Calculated properties

We ran r²SCAN+rVV10 on monoclinic Fe(C2H2N9)2·4H2O (space group P2_1/c) and found that its computed band-gap energy is 1.18 eV.